Computed values

We ran PET-MAD-S 1.6 (machine-learned potential) on GaLiCs2H6 in P-3m1, #164 and found that its elastic stiffness coefficient c44 is 8.37 GPa, its Γ-point frequency of the computational cell's topmost phonon branch is 1466 cm⁻¹, its polycrystalline Poisson's ratio ν (Hill average) is 0.231, its longitudinal sound velocity vl (polycrystalline) is 3.084 km s⁻¹, its shear sound speed (polycrystalline) is 1.825 km s⁻¹ and its elastic Debye temperature θD is 237.3 K.
We ran PET-OMat-S (machine-learned potential) on SnGe4STe4 in R3m and found that its elastic stiffness coefficient c44 is 22.87 GPa, its polycrystalline Poisson's ratio ν (Hill average) is 0.254, its longitudinal sound velocity vl (polycrystalline) is 3.066 km s⁻¹, its shear sound speed (polycrystalline) is 1.761 km s⁻¹ and its elastic Debye temperature θD is 192.0 K.
When InGaScAlO6 in R3 is calculated with SevenNet-l3i5 (machine-learned potential), the elastic stiffness coefficient c44 is 76.73 GPa, the Γ-point frequency of the computational cell's topmost phonon branch is 654.2 cm⁻¹, the energy of mixing ΔE_mix (reference states: InGaAl2O6 and InGaSc2O6, both in space group R3) is 21.56 meV/atom, the polycrystalline Poisson's ratio ν (Hill average) is 0.305, the longitudinal sound velocity vl (polycrystalline) is 7.402 km s⁻¹ and the shear sound speed (polycrystalline) is 3.919 km s⁻¹.
We ran SevenNet-0 (machine-learned potential) on GaAl6N7 in R3m and found that its elastic stiffness coefficient c44 is 83.90 GPa, its polycrystalline Poisson's ratio ν (Hill average) is 0.289 and its empirical Vickers hardness estimate is 14.70 GPa.
We ran MACE-MPA-0+D3(BJ) (machine-learned potential) on MgZnSe2 in R3m and found that its elastic stiffness coefficient c44 is 16.95 GPa.
We ran MACE-MPA-0+D3(BJ) (machine-learned potential) on AlInCdO4 in R3m, #160 and found that its elastic stiffness coefficient c44 is 24.22 GPa, its polycrystalline Poisson's ratio ν (Hill average) is 0.381, its longitudinal sound velocity vl (polycrystalline) is 5.778 km s⁻¹, its shear sound speed (polycrystalline) is 2.533 km s⁻¹ and its elastic Debye temperature θD is 367.6 K.
When KRbBr2 in P4/mmm, #123 is calculated with DFT-r2SCAN, the elastic stiffness coefficient c44 is 6.05 GPa, the polycrystalline Poisson's ratio ν (Hill average) is 0.273, the longitudinal sound velocity vl (polycrystalline) is 2.945 km s⁻¹, the shear sound speed (polycrystalline) is 1.645 km s⁻¹ and the elastic Debye temperature θD is 169.5 K.
When Ti3CN2 in P-3m1 is calculated with SevenNet-0 (machine-learned potential), the elastic stiffness coefficient c44 is 186.9 GPa.
When TaSiC2 in P6_3mc, #186 is calculated with MACE-MPA-0 (machine-learned potential), the elastic stiffness coefficient c44 is 38.24 GPa.
We ran MACE-MPA-0+D3(BJ) (machine-learned potential) on Sn2Zn4SiGeO12 in R3, #146 and found that its elastic stiffness coefficient c44 is 87.98 GPa, its Γ-point frequency of the computational cell's topmost phonon branch is 731.6 cm⁻¹, its polycrystalline Poisson's ratio ν (Hill average) is 0.301, its longitudinal sound velocity vl (polycrystalline) is 7.152 km s⁻¹, its shear sound speed (polycrystalline) is 3.818 km s⁻¹ and its elastic Debye temperature θD is 583.4 K.
When Hg5SSe4 in R3m, #160 is calculated with DFT-PBEsol, the elastic stiffness coefficient c44 is 12.48 GPa, the polycrystalline Poisson's ratio ν (Hill average) is 0.374, the longitudinal sound velocity vl (polycrystalline) is 3.016 km s⁻¹, the shear sound speed (polycrystalline) is 1.351 km s⁻¹ and the elastic Debye temperature θD is 148.9 K.
We ran MACE-MPA-0 (machine-learned potential) on CsFe2SiAs in I4mm and found that its elastic stiffness coefficient c44 is 28.27 GPa.
We ran SevenNet-l3i5 (machine-learned potential) on NbTaN2 in P-6m2, #187 and found that its elastic stiffness coefficient c44 is 182.2 GPa.
We ran EAM (force field) on Pd2Co3Fe in P3m1, #156 and found that its elastic stiffness coefficient c44 is 49.61 GPa and its polycrystalline Poisson's ratio ν (Hill average) is 0.356.
We ran DFT-PBE on In3Ga2P4As in R3m (remark: doubtful) and found that its elastic stiffness coefficient c44 is 31.05 GPa, its polycrystalline Poisson's ratio ν (Hill average) is 0.273, its empirical Vickers hardness estimate is 4.908 GPa, its longitudinal sound velocity vl (polycrystalline) is 4.771 km s⁻¹, its shear sound speed (polycrystalline) is 2.667 km s⁻¹ and its elastic Debye temperature θD is 303.1 K.
We ran DFT-PBEsol on AlIn2ScO6 in R3, #146 and found that its elastic stiffness coefficient c44 is 84.32 GPa, its polycrystalline Poisson's ratio ν (Hill average) is 0.295, its longitudinal sound velocity vl (polycrystalline) is 7.093 km s⁻¹, its shear sound speed (polycrystalline) is 3.823 km s⁻¹ and its elastic Debye temperature θD is 567.4 K.